| crystal | space group | method | B0 [GPa] |
|---|---|---|---|
| monoclinic CoNi4Cu2 | #12 | EAM (force field) | 163 |